Calculated properties

* Se (selenium) (space group Pm-3m, #221), substitutional P (P_{Se}), 1/32 substitution: GGA-PBEsol density of states within about 0.4 eV of the Fermi level 0.522 states/eV per atom